Calculated properties

Nb5Se4 in I4/m, tetragonal, Mo(Nb) (7-fold site), site fraction 1/15 by SevenNet-l3i5 (machine-learned potential) → substitution energy E_sub 0.55 eV
GdC2 in I4/mmm by PBEsol → net magnetization 2.30 Bohr magnetons per atom
ordered Zr2Ge0.5Si0.5 in P4/mcc, tetragonal by r²SCAN → unit-cell edge length a 6.654 Å, cell length c 5.345 Å
SnIn(110) slab in I4_1/amd, tetragonal, thickness t = 3.4 Å by r²SCAN → work function 4.14 eV
Ga2MoTi3 in P4/mmm, tetragonal by PBEsol → near-Fermi-level density of states (DOS, window half-width ≈ 0.4 eV) 0.709 states/eV per atom
CdCu2SiS2Te2(110) slab in Fmm2, orthorhombic, thickness t = 14.4 Å by HSE06 → ionization potential (IP) 5.60 eV
A15 Cr3Ge, Pt(Ge), site fraction 1/8 by PBEsol → substitution energy E_sub 0.61 eV
2H-silicon, Se(Si), site fraction 1/36 by PBEsol+U → calculated HOMO-LUMO gap 0.000 eV